The initial uptake of SiCl4 with no inhibitor on bare Si0.5Ge0.5(100), with buckled dimers (p(2×2)) versus amorphous SiO2 with 4.1 OH per nm² (precursor at 10 Pa) was studied in transition-state theory on optB88-vdW//r2SCAN+rVV10 (no better than guessing on published processes) (remark: r2SCAN+rVV10 missed its lab check on sticking probabilities; first steps on ideal surfaces, not a film's selectivity; one patch of a glass that a learned potential made; the limits are for a further step that takes 1 s or no time; the reference surface relaxed to a lower form; the slab has a lower form; this approach missed its lab check on selectivity; uptake on bare SiGe is rough), where its upper bound on log₁₀[r_uptake(bare SiGe)/r_uptake(SiO2)] at T = 600 °C equals 4.3.